First-principles data

According to r²SCAN+rVV10, C<sub>16</sub>H<sub>8</sub>Br<sub>2</sub>N<sub>2</sub>O<sub>2</sub> (P2<sub>1</sub>/c, #14) has a formation enthalpy of -0.14 eV atom⁻¹.
In the lab, ZnGeP2 (I-42d) shows a formation enthalpy of -96.7 kJ/mol. According to PET-OMAD-S (machine-learned potential), ZnGeP<sub>2</sub> (R3m, #160) has a formation enthalpy of -0.14 eV atom⁻¹.